First-principles data

When Li2HfN2(10-11) (P-3m1, #164) (t_film = 5.0 Å) is calculated with DFT-PBE, the electron affinity is 1.24 eV. When indium on the zinc site (site 1 of 5) in MgZn5S3Se3 (P3m1, #156) (on 1 of 15 sublattice sites) is calculated with MS2 (remark: doubtful: the moment doesn't fit the electron count, so bands are partly filled on this k-mesh), the net spin moment of the cell is 0.875 μB and the largest spin moment on one atom is 0.248 μB. When zinc on the manganese site in B2 PdMn (on 1 of 16 sublattice sites) is calculated with DFT-r2SCAN (remark: doubtful: it includes the strain energy of another functional's geometry), the substitution energy is -0.21 eV. We ran DFT (LDA) on SbBN2 (P3m1, #156) (remark: doubtful: the average over energy may be far from the value at the Fermi level itself, and can even change the other way) and found that its density of states within about 0.4 eV of the Fermi level is 0.026 states/eV per atom. When MnAl(110) (P4/mmm, #123) (t_film = 15.5 Å) is calculated with DFT-PBEsol, the density of states within about 0.2 eV of the Fermi level is 0.657 states/eV per atom, the spin polarisation near the Fermi level is -15.49 % and the largest spin moment on one atom is 2.675 μB. We ran DFT-PBE on W2Mo5(110) (C2/m, #12) (t_film = 13.0 Å) and found that its density of states within about 0.2 eV of the Fermi level is 0.737 states/eV per atom. We ran PBE+D3(BJ) on a sheet of CuSnO2 (P4mm, #99) (1-layer) and found that its energy of formation is -0.71 eV per atom. When Li4AgCuBi2 (R3m, #160) is calculated with PET-OMat-S (machine-learned potential), the bulk modulus is 42 GPa. We ran DFT-HSE06 on a sheet of WRe2S3Se3 (remark: doubtful) and found that its electron affinity is 4.15 eV. We ran RPBE on the (100) surface of SrAl4 (I4/mmm) (8.9 Å film) and found that its theoretical band gap is 0.00 eV. When the (11-20) surface of Ag3Ge (P-6m2) (7.2 Å film) is calculated with DFT-PBE, the work function is 4.02 eV. When neutral interstitial carbon in HfNbW2C3 (R3m, #160) (supercell size: 28 atoms, reference: pure elements) is calculated with DFT-PBE, the defect formation energy is -0.13 eV.